Simulation summary

1. monoclinic Ag2NiGeO4 (space group No. 10): HSE (remark: with a line 98% as strong at 581 cm⁻¹) wavenumber of the most intense infrared band calculated with HSE06 369 cm-1
2. tetragonal MgCdZn2Te4 (space group No. 82): HSE theoretical Eg^dir 2.31 eV
3. thortveitite-type scandium pyrogermanate (space group No. 12): r²SCAN+rVV10 magnetization M 0.00 Bohr magnetons per atom
4. tetragonal Mo2Be (space group No. 140): r²SCAN bulk modulus B0 241 GPa
5. trigonal Ba2La3Ti3NbO15 (space group No. 158): r²SCAN formation energy from the elements -3.50 eV per atom
6. monoclinic CaHg2Te3 (space group No. 9): r²SCAN+rVV10 modulus of rigidity 6 GPa, Young's modulus 18 GPa
7. orthorhombic C4N6 (space group No. 64): r²SCAN r2SCAN electronic dielectric constant 2.58
8. ScTi5N6 (space group C2/m), (131) surface: r²SCAN work function Φ 2.55 eV
9. rhombohedral FeAlO3 (space group No. 148): r²SCAN+U mass density 4.63 g/cc, energy relative to competing phases 38 meV/atom
10. Sc4Ga2O (space group I4/mmm): GGA-PBEsol bulk modulus B0 94 GPa
11. triclinic WAs14O24 (space group No. 1): r²SCANh high-frequency dielectric constant 3.10, frequency of the lowest-lying optic mode at the zone centre 25 cm-1, highest zone-centre phonon wavenumber with the longitudinal-optical (LO) correction 1035 cm-1
12. orthorhombic ZnBeO2 (space group No. 33): r²SCAN mass density 4.89 g/cc, energy relative to competing phases 27 meV/atom, crystal binding energy relative to isolated atoms 4.99 eV per atom
13. orthorhombic SrLa2O4 (space group No. 62), (001)-oriented surface: r²SCAN γ_surf 0.68 J/m2
14. monoclinic chromium niobate (CrNbO4) (space group No. 12): r²SCAN+U mass density 4.59 g/cc, energy relative to competing phases 42 meV/atom
15. orthorhombic Sc2Ge3 (space group No. 71): r²SCAN transport spin polarization (negative if minority spins dominate) 0.00 %, ωp,min over all directions 3.11 eV, maximum plasma frequency over all directions 5.77 eV, ρ × λ 15.4 10⁻¹⁶ Ω m², product of bulk resistivity and mean free path along the most favourable axis 9.5 10⁻¹⁶ Ω m², resistivity–mean free path product along the least favorable axis 26.2 10⁻¹⁶ Ω m²
16. ZrRhIn5 (space group P4/mmm): r²SCAN with the coupling to phonons linear specific heat coefficient γel (r2SCAN, incl. any SOC correction) 8.09 mJ/(mol K²)
17. orthorhombic Sr5Sn2As6 (space group No. 55): Boltzmann equation in r²SCAN+rVV10 fraction of the phonon thermal conductivity carried by interband tunneling at 300 K (r2SCAN BTE) 8.58 %, max/min LTC anisotropy at 300 K (DFT-r2SCAN + BTE) 2.17, lowest principal lattice thermal conductivity at 300 K from the phonon Boltzmann equation with r2SCAN force constants 1.34 W/m-K, ⟨Γ/ω⟩ (phonon BTE, r2SCAN, 300 K) 1.52 %, average κ_lat (r2SCAN+vdW, 300 K) 1.87 W/m-K
18. hexagonal SrNi2Ir3 (space group No. 191): GGA-PBEsol V/N 15.9 A^3/atom
19. Pb4InTe5 (space group I4/mmm): r²SCAN+rVV10, from the Fermi surface average plasma frequency ωp 2.13 eV
20. monoclinic Ge2SiAs3 (space group No. 12), (20-1)-oriented surface: r²SCAN+D4 γ_surf 0.13 J/m2
21. orthorhombic NaGe2N3 (space group No. 36): r²SCAN Debye-averaged speed of sound 4.69 km/s, highest acoustic velocity v_max over all propagation directions 8.01 km/s, min. single-crystal sound speed (all directions) 3.71 km/s, longitudinal acoustic impedance of the polycrystalline aggregate 35.7 MRayl, Cahill minimum thermal conductivity κ_min at 300 K 1.31 W/m-K
22. Ti3Sn2O10 (space group P-421m): HSE theoretical bandgap energy 3.54 eV
23. triclinic Cu3MgV4O14 (space group No. 1): r²SCAN+U V/N 13.4 A^3/atom
24. cubic Hg3CdTe4 (space group No. 215): Boltzmann equation in r²SCAN+rVV10 (remark: without scattering by electrons) max/min LTC anisotropy at 300 K (DFT-r2SCAN + BTE) 1.00, lowest principal lattice thermal conductivity at 300 K from the phonon Boltzmann equation with r2SCAN force constants 0.57 W/m-K, mean κ_lat at T = 300 K obtained by solving the phonon Boltzmann equation with r2SCAN force constants 0.57 W/m-K
25. CCl2F2 (space group Fdd2), (011) surface: r²SCAN+rVV10 γ_surf 0.10 J/m2
26. Y5Ge3 (space group P63/mcm): r²SCAN magnetization M 0.00 Bohr magnetons per atom
27. trigonal InGeSe3 (space group No. 162), (0001)-oriented surface: r²SCAN valence band maximum below the vacuum level 6.22 eV
28. Fe3Co4Si (space group I4/mmm): Meep, on r²SCAN extinction ratio of the wire-grid polariser at a wavelength of 193 nm 21.6 dB, optical transmission through the wire-grid polarizer (WGP) at 193 nm 27 %
29. tetragonal B2CS (space group No. 122): AMSET without the carriers' screening of phonons (r²SCAN's bands fitted to HSE06's, with spin-orbit coupling) POP share of the total electron scattering rate at 900 K (pure crystal) 62 %, n-type power factor anisotropy at 900 K (AMSET, best-axis peak over worst-axis value at the same doping) 6.1, AMSET power factor at 900 K and optimal electron doping along the most favourable axis 52.2 μW/(cm K²), σ (AMSET, ne = 10¹⁹ cm⁻³, T = 900 K) 82 S/cm, electron drift mobility μ computed using AMSET at a carrier density of 10¹⁹ cm⁻³ and 900 K 51 cm²/(V s)
30. orthorhombic LaY2Mg2 (space group No. 63): r²SCAN V/N 30.3 A^3/atom
31. cubic Mo3Zn3N (space group No. 227): r²SCAN V/N 12.7 A^3/atom
32. tetragonal Ti2MoIn (space group No. 123): phonons alone in r²SCAN, at 300 K electron mean free path λ at 300 K (r2SCAN, with any SOC correction) 5.0 nm, resistivity due to phonon scattering at 300 K, calculated with the r2SCAN functional and any correction for spin-orbit interaction 35.32 μΩ-cm